crystal; space group; theory; remark; enthalpy of mixing ΔH_mix from the P6222 end members SiO₂ and CO₂ [meV/atom]
orthorhombic SiC₂O₆; C222, no. 21; PBE+D3; doubtful: it includes the strain energy of another functional's geometry; -2.222